{"compound": "chalcopyrite silver aluminum telluride", "method": "revPBE", "calculated band gap [eV]": 1.06, "expt.": "band gap = 2.27 eV"}
{"compound": "monoclinic CeP2S7Tl2", "space_group": "P2_1/c, No. 14", "method": "r2SCAN0", "calculated band gap [eV]": 4.18}
{"compound": "marcasite-type ruthenium diphosphide", "space_group": "Pnnm, No. 58", "system": "geometry optimized with r2SCAN", "method": "QSGW", "calculated band gap [eV]": 0.97, "expt.": "optical gap = 1.0 eV (ceramic, 298 K, approximate, sintered, diffuse reflectance)"}
{"compound": "monoclinic Al4BaSe7", "space_group": "Pc, No. 7", "method": "PBE0", "calculated band gap [eV]": 4.18}